Calculated properties

Crystal; System; Functional; Remark; Result
amorphous indium gallium zinc oxide with an atomic ratio of In:Ga:Zn = 2:3:1; "H atom (neighbours Ga at 1.54 Å (which has 3 O); nearest O at 2.24 and 2.62 Å) at an O vacancy with one H 3.0 Å away (charge 0; as H on metal; the missing O was bonded to 2 Ga and 1 Zn; the metals nearest to the vacant site are Zn at 2.1 Å, In at 2.1 Å, In at 2.5 Å, Ga at 3.2 Å and Ga at 3.6 Å)"; r2SCAN meta-GGA; "not checked against measurements; a learned potential made the glass; this form is never the stable one in HSE06"; "isotropic ¹H hyperfine coupling 6.5 MHz; principal ¹H hyperfine value (smallest in size) 5.1 MHz; principal ¹H hyperfine value (middle in size) 5.4 MHz; principal ¹H hyperfine value (largest in size) 9.1 MHz"
amorphous indium gallium zinc oxide with an atomic ratio of In:Ga:Zn = 1:1:4; "H atom (neighbours Zn at 1.73 Å (which has 3 O), In at 1.94 Å (5 O); nearest O at 2.70 and 2.75 Å) at an O vacancy holding one H (charge 0; as H on metal; the missing O was bonded to 1 In and 2 Zn; nearest metals Zn at 1.6 Å, In at 2.1 Å, In at 2.5 Å, Ga at 3.0 Å and Zn at 3.0 Å)"; LAK on r²SCAN geometries; "not checked against measurements; a learned potential made the glass; this form is never the stable one in HSE06"; "isotropic ¹H hyperfine coupling 112 MHz; principal ¹H hyperfine value (smallest in size) 109 MHz; principal ¹H hyperfine value (middle in size) 111 MHz; principal ¹H hyperfine value (largest in size) 118 MHz"
amorphous Ga-Zn oxide (Ga:Zn = 2:1); "H atom (neighbours Ga at 1.62 Å (which has 3 O), Zn at 1.88 Å (3 O); nearest O at 2.55 and 2.72 Å) at an O vacancy holding one H (charge 0; as H on metal; the missing O was bonded to 2 Ga and 1 Zn; nearest metals Ga at 1.7 Å, Ga at 1.9 Å, Zn at 2.0 Å, Zn at 3.1 Å and Ga at 3.3 Å)"; r2SCAN meta-GGA; "not checked against measurements; a learned potential made the glass; it may ionize in a larger cell; this form is never the stable one in HSE06"; "isotropic ¹H hyperfine coupling 99 MHz; principal ¹H hyperfine value (smallest in size) 95.0 MHz; principal ¹H hyperfine value (middle in size) 97.0 MHz; principal ¹H hyperfine value (largest in size) 106 MHz"
amorphous Ga-Zn-O with Ga:Zn = 1:2; "H atom (neighbours Zn at 1.62 Å (which has 2 O), Zn at 1.69 Å (3 O); nearest O at 2.67 and 2.75 Å) at an O vacancy holding one H (charge 0; as H on metal; the missing O was bonded to 1 Ga and 2 Zn; nearest metals Zn at 1.2 Å, Ga at 1.7 Å, Zn at 2.5 Å, Zn at 3.3 Å and Ga at 3.4 Å)"; HSE06 on r²SCAN geometries; "not checked against measurements; a learned potential made the glass; it may ionize in a larger cell; this form is never the stable one in HSE06"; "isotropic ¹H hyperfine coupling 201 MHz; principal ¹H hyperfine value (smallest in size) 194 MHz; principal ¹H hyperfine value (middle in size) 195 MHz; principal ¹H hyperfine value (largest in size) 213 MHz"
low-density amorphous InGaZnO4 (5.24 g/cm³); "H atom (neighbours Zn at 1.54 Å (which has 3 O), In at 2.31 Å (6 O); nearest O at 2.47 and 2.55 Å) at an O vacancy with one H 4.1 Å away (charge 0; as H on metal; the missing O was bonded to 2 In and 1 Zn; the metals nearest to the vacant site are In at 1.8 Å, In at 1.9 Å, Zn at 2.2 Å, Zn at 2.5 Å and In at 3.5 Å)"; r2SCAN meta-GGA; "not checked against measurements; a learned potential made the glass; this form is never the stable one in HSE06"; "isotropic ¹H hyperfine coupling 10.2 MHz; principal ¹H hyperfine value (smallest in size) 9.3 MHz; principal ¹H hyperfine value (middle in size) 9.7 MHz; principal ¹H hyperfine value (largest in size) 11.5 MHz"
amorphous indium gallium zinc oxide with an atomic ratio of In:Ga:Zn = 5:1:6; "H atom (neighbours Zn at 1.60 Å (which has 3 O), Zn at 1.69 Å (4 O); nearest O at 2.27 and 2.57 Å) at an O vacancy with one H 2.4 Å away (charge 0; as H on metal; the missing O was bonded to 2 In and 2 Zn; the metals nearest to the vacant site are In at 1.8 Å, In at 2.0 Å, In at 2.5 Å, Zn at 2.5 Å and Zn at 2.8 Å)"; LAK on r²SCAN geometries; "not checked against measurements; a learned potential made the glass; it may ionize in a larger cell; this form is never the stable one in HSE06"; "isotropic ¹H hyperfine coupling 62.7 MHz; principal ¹H hyperfine value (smallest in size) 61.1 MHz; principal ¹H hyperfine value (middle in size) 61.3 MHz; principal ¹H hyperfine value (largest in size) 65.7 MHz"
amorphous indium gallium zinc oxide with an atomic ratio of In:Ga:Zn = 2:1:3; "H atom (neighbours Ga at 1.55 Å (which has 3 O), Zn at 1.98 Å (4 O); nearest O at 2.41 and 2.62 Å) at an O vacancy with one H 2.1 Å away (charge 0; as H on metal; the missing O was bonded to 2 In, 1 Ga and 1 Zn; the metals nearest to the vacant site are In at 1.7 Å, In at 1.8 Å, Ga at 2.5 Å, Zn at 2.6 Å and Zn at 3.2 Å)"; r2SCAN meta-GGA; "not checked against measurements; a learned potential made the glass; this form is never the stable one in HSE06"; "isotropic ¹H hyperfine coupling 37.1 MHz; principal ¹H hyperfine value (smallest in size) 34.8 MHz; principal ¹H hyperfine value (middle in size) 35.5 MHz; principal ¹H hyperfine value (largest in size) 40.9 MHz"
amorphous In-Ga oxide (In:Ga = 1:5); "H atom (neighbours Ga at 1.61 Å (which has 3 O), In at 2.33 Å (4 O); nearest O at 2.37 and 2.56 Å) at an O vacancy with one H 2.8 Å away (charge 0; as H on metal; the missing O was bonded to 1 In and 2 Ga; the metals nearest to the vacant site are Ga at 2.1 Å, In at 2.2 Å, Ga at 2.6 Å, In at 2.8 Å and Ga at 3.2 Å)"; HSE06 on r²SCAN geometries; "not checked against measurements; a learned potential made the glass; this form is never the stable one in HSE06"; "isotropic ¹H hyperfine coupling 23.2 MHz; principal ¹H hyperfine value (smallest in size) 20.2 MHz; principal ¹H hyperfine value (middle in size) 21.5 MHz; principal ¹H hyperfine value (largest in size) 27.8 MHz"
amorphous In-Ga-Zn oxide (In:Ga:Zn = 3:1:2); "H that isn't a hydroxyl's at an O vacancy holding one H (charge 0; with one electron trapped on metals)"; HSE06 on r²SCAN geometries; "not checked against measurements; a learned potential made the glass; such forms are almost never the stable ones; most sites may ionize in a larger cell"; "isotropic ¹H hyperfine coupling (mean over 7 sites) 74 MHz; isotropic ¹H hyperfine coupling (lowest of 7 sites) 17 MHz; isotropic ¹H hyperfine coupling (highest of 7 sites) 108 MHz; scatter (1σ) of the isotropic ¹H hyperfine coupling (over 7 sites) 33 MHz"
amorphous indium gallium zinc oxide with an atomic ratio of In:Ga:Zn = 1:1:2; "H atom (neighbours Ga at 1.69 Å (which has 3 O), Zn at 1.85 Å (3 O), Zn at 1.92 Å (3 O); nearest O at 2.55 and 2.73 Å) at an O vacancy with one H 3.4 Å away (charge 0; as H on metal; the missing O was bonded to 1 Ga and 3 Zn; the metals nearest to the vacant site are Zn at 1.8 Å, Ga at 1.8 Å, Zn at 2.9 Å, Zn at 3.4 Å and Zn at 3.4 Å)"; LAK on r²SCAN geometries; "not checked against measurements; a learned potential made the glass; this form is never the stable one in HSE06"; "isotropic ¹H hyperfine coupling 3.5 MHz; principal ¹H hyperfine value (smallest in size) 2.3 MHz; principal ¹H hyperfine value (middle in size) 2.6 MHz; principal ¹H hyperfine value (largest in size) 5.7 MHz"